DFT results

## dissociation of adsorbed N2O into adsorbed N2 and O on N(CH3)2-precovered Mo(110) (4.5 N(CH3)2 per nm²), 1.12 nm² cell
r2SCAN+rVV10//rev-vdW-DF2 results
remark: not checked against measurements; an adsorbed state may be short-lived; it may split as it lands
reaction energy (each species adsorbed separately): -3.67 eV

## NiI2* → NiI* + I* on the Ni/Si-terminated NiSi(010) surface (lattice parameters b < a < c)
RPBE//rev-vdW-DF2 results
remark: this method puts whole depositions too far uphill
reaction energy (each species adsorbed separately): -0.22 eV

## the reaction CHCCHCCH* + O* → CHCCHCC* + OH* on Ir(100)
optB88-vdW//rev-vdW-DF2 results
remark: not checked against measurements
reaction energy (each species adsorbed separately): 0.28 eV

## OSG (SiCOH) with one methyl group per Si atom (modeled as Si22C22O33H66), reaction Si-O + H2S → Si-SH + H-O of one molecule with one Si-O bond, at one 1.63 Å bond picked for a low transition state, with the attacked Si bonded to 3 O and 1 C, and the leaving O to 2 Si at an angle of 132° to the bond
PBE0-D3(BJ) on r2SCAN+rVV10 geometries results
remark: the same calculation in r2SCAN+rVV10 missed its lab check on reaction energies; the glass is a bond-switching model
reaction energy (from the free gas and the empty glass, negative if favourable): 0.57 eV

## SiCl2F* → SiClF* + Cl* on Si-terminated HfSi(210) (b < c < a)
RPBE//rev-vdW-DF2 results
remark: not checked against measurements
reaction energy (each species adsorbed separately): -0.20 eV

## loss of the Cp ligand from surface-bound AlH2Cp, with AlH2 and Cp both left adsorbed, on Al/Ru-terminated RuAl(110)
rev-vdW-DF2 results
remark: this method puts whole depositions too far uphill; an adsorbate's ring lies on the surface, and has nearly left its metal
reaction energy (each species adsorbed separately): 0.14 eV

## reaction Cu(hfac)2* → Cu(hfac)* + hfac* on Al/Cu-terminated θ-CuAl2(101), hfac: hexafluoroacetylacetonate
rev-vdW-DF2 results
remark: this method puts whole depositions too far uphill; a bond is so stretched that an adsorbate may be little more than its pieces; the surface itself rearranges
reaction energy (each species adsorbed separately): -1.54 eV

## a-GeSe, reaction Ge-Se + H2O → Ge-OH + H-Se of one molecule with one Ge-Se bond, at one 2.52 Å bond picked for a low transition state, with the attacked Ge bonded to 3 Se, and the leaving Se to 2 Ge at an angle of 89° to the bond
PBE0-D3(BJ) on r2SCAN+rVV10 geometries results
remark: the same calculation in r2SCAN+rVV10 missed its lab check on reaction energies; a learned potential made the glass; the attacked bond doesn't fully break
reaction energy (from the free gas and the empty glass, negative if favourable): 0.40 eV

## Ge(110) with a monolayer of H (one on each outermost Ge atom), etch step (*Ge)(*GeH)2Ge• + ClF3(g) → (*Ge)(*GeH)2GeF + ClF2(g) (the dangling bond taking F from ClF3), 1.36 nm² cell
RPBE//r2SCAN+rVV10 results
remark: not checked against measurements; a structure isn't fully relaxed; other bonds change too
reaction energy (from the separated reactants to the separated products): -2.66 eV
desorption energy of the gaseous product: 1.53 eV

## borosilicate glass (Si30B8O72 model, Si:B = 15:4), reaction Si-O + H2 → Si-H + H-O of one molecule with one Si-O bond, at one 1.63 Å bond picked as typical, with the attacked Si bonded to 4 O, and the leaving O to 2 Si at an angle of 126° to the bond
PBE0-D3(BJ) on r2SCAN+rVV10 geometries results
remark: the same calculation in r2SCAN+rVV10 missed its lab check on reaction energies; the glass is a bond-switching model
reaction energy (from the free gas and the empty glass, negative if favourable): 1.42 eV

## SiH4(ads) → SiH3(ads) + H(ads) on Rh(111) with 1.3 nm⁻² of preadsorbed hexafluoroacetylacetonate, 1.57 nm² cell, hfac: hexafluoroacetylacetonate
rev-vdW-DF2 results
remark: not checked against measurements; an adsorbed state may be short-lived; only a state on top of the layer, and a chemisorbed one may have been missed; it may split as it lands
reaction energy (each species adsorbed separately): -2.75 eV

## reaction Ni(dmap)2* + H* → Ni(dmap)* + Hdmap* on Al-terminated NiAl(100), Hdmap: 1-dimethylamino-2-propanol, dmap: 1-dimethylamino-2-propoxide
rev-vdW-DF2 results
remark: this method puts whole depositions too far uphill; a bond is so stretched that an adsorbate may be little more than its pieces
reaction energy (each species adsorbed separately): 0.80 eV